{"formula": "ordered In₀.₅AlGa₀.₅O₃", "sg": "R3", "xc": "GGA-PBE", "remark": "doubtful", "hole mass (harmonic mean over directions) [m_e]": 2.026}